formula	symmetry	functional	result
PdBaO3	P63mc	GGA-PBEsol	elastic stiffness coefficient c33 199.2 GPa; elastic stiffness coefficient c44 11.82 GPa; isotropic Poisson ratio (VRH) 0.322; longitudinal wave velocity of the polycrystalline aggregate 4.039 km/s; shear sound speed (polycrystalline) 2.072 km/s; Debye temperature ΘD from the average sound velocity 281.3 K
Hf2LaKO6	P4/mmm	GGA-PBEsol	elastic stiffness coefficient c33 373.5 GPa; elastic stiffness coefficient c44 75.40 GPa; isotropic Poisson ratio (VRH) 0.270; longitudinal wave velocity of the polycrystalline aggregate 6.300 km/s; shear sound speed (polycrystalline) 3.537 km/s; Debye temperature ΘD from the average sound velocity 489.9 K
In3RhPd2	P-3m1	HSE12s	elastic stiffness coefficient c33 221.5 GPa; elastic stiffness coefficient c44 29.65 GPa; isotropic Poisson ratio (VRH) 0.397; longitudinal wave velocity of the polycrystalline aggregate 4.167 km/s; shear sound speed (polycrystalline) 1.724 km/s; Debye temperature ΘD from the average sound velocity 225.8 K
CdNaP	P-6m2	GGA-PBEsol	elastic stiffness coefficient c33 38.51 GPa; elastic stiffness coefficient c44 2.48 GPa; isotropic Poisson ratio (VRH) 0.366
IrTi3Hf2	R-3m	HSE	elastic stiffness coefficient c33 234.4 GPa; elastic stiffness coefficient c44 53.64 GPa; isotropic Poisson ratio (VRH) 0.328; longitudinal wave velocity of the polycrystalline aggregate 4.619 km/s; shear sound speed (polycrystalline) 2.335 km/s; Debye temperature ΘD from the average sound velocity 297.1 K
Tl2AlH5	P4/mmm	GGA-PBEsol	elastic stiffness coefficient c33 68.46 GPa; elastic stiffness coefficient c44 13.34 GPa; isotropic Poisson ratio (VRH) 0.292; longitudinal wave velocity of the polycrystalline aggregate 2.684 km/s; shear sound speed (polycrystalline) 1.456 km/s; Debye temperature ΘD from the average sound velocity 196.9 K
MgAl2HfO6	R3	GGA-PBEsol	elastic stiffness coefficient c33 272.4 GPa; elastic stiffness coefficient c44 99.01 GPa; isotropic Poisson ratio (VRH) 0.268; longitudinal wave velocity of the polycrystalline aggregate 7.327 km/s; shear sound speed (polycrystalline) 4.124 km/s; Debye temperature ΘD from the average sound velocity 640.0 K
Ir2SrAs2	I4/mmm	GGA-PBEsol	elastic stiffness coefficient c33 109.7 GPa; elastic stiffness coefficient c44 5.05 GPa; isotropic Poisson ratio (VRH) 0.381
Sn2Cu2Pd	P-6m2	LDA	elastic stiffness coefficient c33 254.8 GPa; elastic stiffness coefficient c44 30.87 GPa; isotropic Poisson ratio (VRH) 0.362; longitudinal wave velocity of the polycrystalline aggregate 4.324 km/s; shear sound speed (polycrystalline) 2.012 km/s; Debye temperature ΘD from the average sound velocity 260.6 K
Nb3Ta2Ge	R-3m	GGA-PBEsol	elastic stiffness coefficient c33 334.2 GPa; elastic stiffness coefficient c44 67.25 GPa; isotropically averaged Drude plasma energy 4.076 eV; Drude ħω_p (ab-plane component) 4.132 eV; ωp ∥ c 3.961 eV; direction-averaged ρλ 11.99 10⁻¹⁶ Ω m²
BaAu2In2	I4/mmm	GGA-PBEsol	elastic stiffness coefficient c33 88.88 GPa; elastic stiffness coefficient c44 28.03 GPa; isotropic Poisson ratio (VRH) 0.363; longitudinal wave velocity of the polycrystalline aggregate 3.040 km/s; shear sound speed (polycrystalline) 1.409 km/s; Debye temperature ΘD from the average sound velocity 160.8 K
CGe8Si3	P3m1	HSE	elastic stiffness coefficient c33 218.2 GPa; elastic stiffness coefficient c44 49.70 GPa; isotropic Poisson ratio (VRH) 0.238; calculated Vickers hardness (empirical relation) 8.254 GPa; longitudinal wave velocity of the polycrystalline aggregate 5.858 km/s; shear sound speed (polycrystalline) 3.434 km/s
RhCaN	P42/mmc	HISS	elastic stiffness coefficient c33 90.63 GPa; elastic stiffness coefficient c44 39.68 GPa; isotropic Poisson ratio (VRH) 0.284; longitudinal wave velocity of the polycrystalline aggregate 5.957 km/s; shear sound speed (polycrystalline) 3.270 km/s; Debye temperature ΘD from the average sound velocity 428.8 K
CoTi4P	I422	GGA-PBEsol	elastic stiffness coefficient c33 216.3 GPa; elastic stiffness coefficient c44 66.94 GPa; isotropically averaged Drude plasma energy 2.639 eV; Drude ħω_p (ab-plane component) 2.568 eV; ωp ∥ c 2.776 eV; direction-averaged ρλ 13.27 10⁻¹⁶ Ω m²
Ag2Cu3Zn	P4/mmm	GGA-PBEsol	elastic stiffness coefficient c33 141.3 GPa; elastic stiffness coefficient c44 74.21 GPa; isotropic Poisson ratio (VRH) 0.382; longitudinal wave velocity of the polycrystalline aggregate 4.368 km/s; shear sound speed (polycrystalline) 1.907 km/s; Debye temperature ΘD from the average sound velocity 269.5 K
Zn2YSrSi2	P-3m1	GGA-PBEsol	elastic stiffness coefficient c33 92.99 GPa; elastic stiffness coefficient c44 44.47 GPa; isotropically averaged Drude plasma energy 3.090 eV; Drude ħω_p (ab-plane component) 3.664 eV; ωp ∥ c 1.339 eV; direction-averaged ρλ 22.84 10⁻¹⁶ Ω m²